Within HSE06 hybrid DFT, a Sn-vacancy complex (VC–SnC) in cubic diamond (C) (charge +1, spin 1/2, about C2h symmetry, nucleus: C with 4 C at 1.54 to 1.56 Å, 4.49 Å from the atom with the most spin, mean of 4 alike) is found to have an isotropic ¹³C hyperfine coupling a of 3.60 MHz, an axial ¹³C hyperfine coupling b (A∥ = a + 2b) of 0.69 MHz, a net spin on the atom (in its Voronoi cell) of 0.004 electrons, a net s spin on the atom (in its PAW sphere) of 0.001 electrons and a net p spin on the atom (in its PAW sphere) of 0.003 electrons.

A complex of vanadium replacing Si and Sc replacing Si in 4H-SiC (4H polytype, charge +1, spin 1/2, on the quasi-cubic site of Si and the quasi-cubic site of Si, about C1 symmetry, nucleus: C with 4 Si at 1.88 to 1.90 Å, 2.81 Å from the atom with the most spin, the lower in isotropic coupling's size of 2 such) was studied in r2SCAN on HSE06 geometries (remark: in a test radical the isotropic part was over 25% off the all-electron value), where its isotropic ¹³C hyperfine coupling a equals 16.8 MHz and its axial ¹³C hyperfine coupling b (A∥ = a + 2b) equals 7.55 MHz.

C on N's site next to C on N's site in wurtzite AlN in P63mc (charge -1, spin 1/2, about Cs symmetry, nucleus: C with 4 Al at 1.91 to 1.97 Å, part of the defect and with the most spin) was studied in r2SCAN on HSE06 geometries (remark: in a test radical the isotropic part was over 25% off the all-electron value), where its isotropic ¹³C hyperfine coupling a equals 58.3 MHz and its axial ¹³C hyperfine coupling b (A∥ = a + 2b) equals 36.8 MHz.

Within HSE06 hybrid DFT, a complex of C replacing B and Be replacing B (CB–BeB) in hexagonal BN (at the measured lattice, charge -1, spin 1/2, about Cs symmetry, nucleus: C with 3 N at 1.36 to 1.42 Å, part of the defect and with the most spin) is found to have an isotropic ¹³C hyperfine coupling a of 75.1 MHz, an axial ¹³C hyperfine coupling b (A∥ = a + 2b) of 63.1 MHz, a net spin on the atom (in its Voronoi cell) of 0.506 electrons, a net s spin on the atom (in its PAW sphere) of 0.022 electrons and a net p spin on the atom (in its PAW sphere) of 0.325 electrons.

A complex of Zr replacing Hf and C replacing O (ZrHf–CO) in ferroelectric orthorhombic HfO2 (charge -1, spin 1/2, on the O site with 4 Hf at a mean 2.18 Å, about C1 symmetry, nucleus: C with 3 Hf at 2.13 to 2.22 Å and 1 Zr at 2.19 Å, part of the defect and with the most spin) was studied in r2SCAN on HSE06 geometries (remark: this charge is never the stable one; the electron may be partly the host's own; in a test radical the isotropic part was over 25% off the all-electron value), where its isotropic ¹³C hyperfine coupling a equals 78.5 MHz and its axial ¹³C hyperfine coupling b (A∥ = a + 2b) equals 59.8 MHz.

Within DD-PBE0 on HSE06 geometries, a complex of a K interstitial and C replacing O (K(i)–C(O)) in α-quartz SiO2 in P3221 (charge +1, spin 1, about C1 symmetry, nucleus: C with 2 Si at 1.82 Å and 1 K at 2.75 Å, part of the defect and with the most spin) is found to have an isotropic ¹³C hyperfine coupling a of 103 MHz, an axial ¹³C hyperfine coupling b (A∥ = a + 2b) of -37.1 MHz and a net spin on the atom (in its Voronoi cell) of 1.711 electrons.